Calculations on the reaction Mo(cht)(CO)3 → Mo(cht)(CO)2* + CO (Mo(cht)(CO)3 = tricarbonyl(cycloheptatriene)molybdenum) on amorphous SiO₂ with 4.1 OH per 100 Å² of surface (cell footprint 1.45 nm², gas pressure set to 10 Pa) with transition-state theory on HSE06-D3(BJ)//r2SCAN+rVV10 (remark: r2SCAN+rVV10 missed its lab check on sticking probabilities; one patch of a glass that a learned potential made; the slab has a lower form) yield a log10 of the net rate per site in s⁻¹, ignoring competing reactions (150 °C) of -8.7, a log10 of the net rate per site in s⁻¹, ignoring competing reactions (250 °C) of -7.2, a log10 of the net rate per site in s⁻¹, ignoring competing reactions (350 °C) of -6.3 and a log10 of the net rate per site in s⁻¹, ignoring competing reactions (450 °C) of -5.5.
With r2SCAN+rVV10, we obtain for P21/c HfO₂ with 6.25% of the cations replaced by Ca, charge-balanced by O vacancies at 3.12% site concentration (in-plane lattice fixed to the polar phase's (111) plane at +2% biaxial strain, most stable orientation of this phase, one Hf₃₀Ca₂O₆₂ special quasirandom structure) an effective coordination number of Ca of 5.7, a mean bond length of Ca of 2.269 Å, an effective coordination number of Hf of 6.5, a mean bond length of Hf of 2.118 Å, an effective coordination number of O of 3.4 and a mean bond length of O of 2.121 Å.
Calculations on a free-standing 1.29 nm diameter [100] nanowire of NiAl (Pm3̄m) (modeled as a periodic Al₁₆Ni₁₆ cell of 32 atoms) with r²SCAN yield a mean change in bond length on relaxing from the ideal cut of -1.0 % and a largest distance between nuclei across the wire of 11.6 Å.
With r2SCAN+rVV10, we obtain for lone tin adatom on suspended monolayer graphene with a carbon monovacancy (transition state for permeation through the layer) a distance from the sheet's mid-plane of 0.09 Å, a Bader charge of Sn of 1.62 e, a Hirshfeld moment of Sn of 0.00 μB, a net spin moment of 0 μB, a shortest Sn-C distance of 1.89 Å and a deformation energy of the sheet of 3.59 eV.
Calculations on an isolated Co⁰–Hf⁰ atom pair (lowest electronic state found, relative to the separated-atom limit) with scalar-relativistic LDA (remark: not checked against measurements; lacks spin-orbit coupling, which matters here) yield an interaction energy (1.6 Å apart) of -2.621 eV, an interaction energy (1.8 Å apart) of -5.421 eV and an interaction energy (2 Å apart) of -5.717 eV.
With scalar-relativistic r2SCAN, we obtain for an isolated Li⁰–V⁰ atom pair (lowest electronic state found, unrestricted calculation) an expectation value of S² (0.07 Å apart) of 6.01, an expectation value of S² (0.1 Å apart) of 6.01, an expectation value of S² (0.125 Å apart) of 2.00, an expectation value of S² (0.15 Å apart) of 2.00, an expectation value of S² (0.2 Å apart) of 2.00 and an expectation value of S² (0.25 Å apart) of 2.00.
Calculations on a S substitutional on O in cubic In₂O₃ (charge +3, spin 1/2, about C1 symmetry, nucleus: In with 6 O at 2.11 to 2.22 Å, 4.84 Å from the atom with the most spin) with r2SCAN on HSE06 geometries (remark: this charge is never the stable one; the isotropic part lacks core polarization) yield an isotropic ¹¹⁵In hyperfine coupling a of -84.8 MHz and an axial ¹¹⁵In hyperfine coupling b (A∥ = a + 2b) of 2.91 MHz.
With rev-vdW-DF2, we obtain for the reaction HI* + F* → HF* + I* on Ru(0001) precovered with 11.8 O per nm² (lateral cell area: 1.02 nm²) (remark: not checked against measurements) a reaction energy (each species adsorbed separately) of -1.23 eV.